According to r²SCAN+rVV10, an InCdSbTe(11-20) slab in R3m has a work function of 4.64 eV.

According to r²SCAN, the (001) surface of ZrPd2Pt in Cmcm has a work function of 4.74 eV.

At the r²SCAN level, a PtCo4(121) slab in I4/m shows a work function of 5.01 eV.

According to r²SCAN+D4, the (0001) surface of Zr2SBr2 in P63/mmc has a work function of 3.49 eV.

According to GGA-PBEsol, the (0001) surface of Sc2Fe3Si in P63/mmc has a work function of 3.26 eV.

According to r²SCAN, an Os2Re2WC2(20-21) slab in P63/mmc has a work function of 5.14 eV.

According to r²SCAN+rVV10, a Ti8K7Te16(0001) slab in R-3m has a work function of 1.13 eV.

At the r²SCAN+rVV10 level, a Cr2Se2S(321) slab in P-1 shows a work function of 5.43 eV.

At the r²SCAN+D3 level, a Co2Nb(103) slab in I4/mmm shows a work function of 4.40 eV.

At the r²SCAN level, a Fe3Ta(010) slab in Cmcm shows a work function of 4.77 eV.

According to r²SCAN, a GaCr3C(310) slab in Pm-3m has a work function of 4.10 eV.

According to r²SCAN, the (001) surface of LuMnSi in Pnma has a work function of 3.13 eV.